According to PBE+D3(BJ), trigonal I₆Pb₂Zn [P3m1] has a heat of formation of -0.85 eV per atom.
At the revPBE level, MgTl2C2 [P-3m1] shows a heat of formation of 1.23 eV per atom.